Crystal, Case, Functional, Mean Bader charge on Zr atoms [e], Mean Bader charge on O atoms [e]
monoclinic polymorph of ZrO₂ (space group P21/c), "ε_xx = ε_yy = +2% referred to the polar phase's (101) plane, this phase's own lowest-energy orientation", r2SCAN+rVV10, 2.68, -1.34